H3O⁺-mediated Si–O bond hydrolysis in Si(OH)3–OSi(OH)3 (SiO2 cluster model) in aqueous solution (explicit solvation by 4 further H2O, 1 mol dm⁻³ etchant, by an associative mechanism) was studied in ωB97M-V/C-PCM//B3LYP-D4 (remark: this method missed its lab check; probably too high, as the hydronium must stay beside the bond), where its ΔG of the reactant complex vs. separated reactants (25 °C) equals 12.7 kJ/mol, its Gibbs free energy of the first transition state (Si-O bond formation) relative to the separated reactants at 25 °C equals 63.5 kJ/mol, its free-energy difference at 25 °C (first intermediate, an adduct, minus separated reactants) equals 61.6 kJ/mol, its relative free energy at 25 °C of the adduct formed as the second intermediate, with the sum of the isolated reactants set to zero equals 70.2 kJ/mol, its free energy of adduct intermediate IM3 with respect to the isolated reactants at 25 °C equals 81.6 kJ/mol and its fourth transition-state free energy with respect to infinitely separated reactants (silicon–oxygen bond cleavage, 25 °C) equals 81.2 kJ/mol.